Relaxed structures from a DFT study of the aqueous cleavage of the Si-N bond of Si(OH)F2-NHSiH3 (a cluster model of silicon nitride) by F⁻ with NH4⁺; 3 further explicit waters, its parts already together

They can include metastable forms and fragments. Learned potentials proposed many of the starting structures.

The reactants' complex (3 F, 15 H, 2 N, 4 O and 2 Si atoms, singlet), relaxed in B3LYP-D4 in a continuum of water:
26
pbc="F F F"
O 0.749 1.486 -0.51
Si 1.556 0.376 -1.335
F 3.073 0.867 -1.55
F 0.99 0.327 -2.847
N 1.59 -1.15 -0.624
Si 2.707 -2.466 -0.818
F -1.582 2.05 -0.989
N -0.267 0.855 2.142
O -2.312 -0.459 -1.184
O -0.965 -1.563 0.895
O -2.488 2.459 1.431
H -0.229 1.753 -0.741
H 0.773 -1.361 -0.031
H 3.657 -2.104 -1.896
H 3.467 -2.73 0.431
H 1.984 -3.709 -1.184
H 0.415 1.183 1.44
H 0.14 0.869 3.082
H -1.101 1.482 2.084
H -0.552 -0.112 1.87
H -2.067 0.505 -1.153
H -1.959 -0.783 -2.026
H -1.43 -2.333 1.252
H -1.517 -1.228 0.14
H -2.438 3.403 1.641
H -2.194 2.383 0.483

The products' complex (3 F, 15 H, 2 N, 4 O and 2 Si atoms, singlet), relaxed in B3LYP-D4 in a continuum of water:
26
pbc="F F F"
O 0.295 -0.123 -0.64
Si 0.557 0.353 0.931
F -0.966 -0.25 1.459
F 2.069 0.984 0.493
N -3.208 1.111 0.049
Si -2.781 2.673 -0.588
F 0.068 1.857 1.381
N 3.66 -1.601 0.75
O -2.16 -0.947 -1.535
O 2.465 -1.326 -1.787
O 1.348 -0.635 2.037
H -0.586 -0.506 -0.875
H -2.614 0.751 0.803
H -3.827 3.046 -1.571
H -2.689 3.755 0.431
H -1.468 2.568 -1.266
H 2.877 -1.3 1.371
H 4.451 -0.957 0.855
H 3.964 -2.55 0.994
H 3.313 -1.577 -0.24
H -2.664 -0.246 -1.035
H -2.498 -1.789 -1.196
H 1.633 -0.903 -1.457
H 2.181 -2.151 -2.208
H 0.766 -1.23 2.531
H -4.187 0.992 0.315

An intermediate (3 F, 15 H, 2 N, 4 O and 2 Si atoms, singlet), relaxed in B3LYP-D4 in a continuum of water:
26
pbc="F F F"
O 0.57 1.566 1.037
Si -0.207 1.879 -0.418
F -0.548 3.455 -0.727
F -1.698 1.712 0.403
N -0.675 0.645 -1.543
Si -2.252 -0.076 -1.661
F 1.319 2.084 -1.22
N -0.83 -0.306 2.569
O 0.422 -2.635 1.671
O 3.274 0.167 -0.875
O 1.133 -1.619 -0.738
H 1.536 1.523 0.998
H -0.099 0.575 -2.382
H -2.572 -0.887 -0.461
H -2.22 -0.981 -2.84
H -3.352 0.901 -1.868
H -0.285 0.45 2.094
H -0.429 -1.236 2.287
H -1.809 -0.248 2.273
H -0.779 -0.196 3.587
H 0.709 -2.308 0.778
H -0.149 -3.397 1.491
H 2.674 0.912 -1.087
H 3.841 0.07 -1.655
H 0.456 -0.944 -0.956
H 1.973 -1.105 -0.758

An intermediate (3 F, 15 H, 2 N, 4 O and 2 Si atoms, singlet), relaxed in B3LYP-D4 in a continuum of water:
26
pbc="F F F"
O 0.952 0.451 -0.052
Si 0.262 0.332 1.429
F -0.403 1.64 2.157
F 1.684 0.548 2.288
N -1.484 0.063 0.575
Si -2.966 0.251 1.584
F 0.018 -1.117 2.145
N 3.478 1.022 -0.346
O -0.599 1.732 -1.962
O -1.466 -2.533 -0.729
O 0.899 -1.677 -1.84
H 4.082 0.255 -0.041
H -1.541 0.708 -0.228
H -2.674 -0.266 2.935
H -4.044 -0.536 0.947
H -3.311 1.686 1.612
H 3.762 1.85 0.183
H -1.482 -0.885 0.142
H 1.976 0.684 -0.125
H 3.703 1.204 -1.328
H -0.754 1.096 -2.677
H 0.065 1.296 -1.384
H -0.611 -2.34 -1.185
H -1.266 -3.254 -0.114
H 0.786 -1.32 -2.734
H 0.934 -0.888 -1.253

An intermediate (3 F, 15 H, 2 N, 4 O and 2 Si atoms, singlet), relaxed in B3LYP-D4 in a continuum of water:
26
pbc="F F F"
O 0.254 -0.32 0.398
Si -1.011 -0.246 1.365
F -2.368 0.591 0.962
F -1.167 -1.227 2.67
N -1.933 -1.793 0.364
Si -2.592 -1.43 -1.268
F -0.499 1.023 2.352
N 2.49 0.786 1.346
O 2.129 3.229 -0.099
O 0.787 -2.241 -1.338
O 0.499 1.553 -1.509
H -2.682 -2.157 0.964
H -1.24 -2.548 0.314
H -1.775 -0.379 -1.9
H -2.569 -2.666 -2.081
H -3.983 -0.974 -1.068
H 2.524 1.733 0.913
H 3.324 0.255 1.078
H 1.598 0.295 0.994
H 2.465 0.872 2.367
H 1.519 2.717 -0.689
H 2.851 3.524 -0.673
H 0.603 -1.501 -0.689
H 0.814 -1.81 -2.204
H -0.386 1.863 -1.751
H 0.35 0.849 -0.817
